DFT results

Compound  Case  Theory  Remark  Quadrupole coupling C_Q of ¹⁷O [MHz]
amorphous InGaZnO4  O atom (bonded to 2 In and 1 Ga; 2.97 Å from the defect) at an O vacancy holding two H (charge +2; as one H on metal and a hydroxyl; the missing O was bonded to 2 In and 1 Ga; nearest metals Ga at 1.8 Å, In at 2.1 Å, In at 3.0 Å, Ga at 3.7 Å and Ga at 3.7 Å)  LAK on r2SCAN geometries  such values missed their lab check; a learned potential made the glass  4.79